Nb(100)/monolayer phosphorene contact
functional: r²SCAN+rVV10
remark: the sheet didn't stay whole
unrelaxed work of adhesion: 6.451 J m-2
equilibrium interlayer distance deq: 1.603 Å
contact work function: 3.650 eV
vacuum level change (sheet-covered minus bare surface): 0.958 eV